Calculated properties

Within r²SCAN, tellurium incorporated on the arsenic sublattice (Te_{As}) (6-fold site) in tungsten diarsenide [#12] (1-in-24 replacement) is found to have a substitution energy E_sub of 1.48 eV.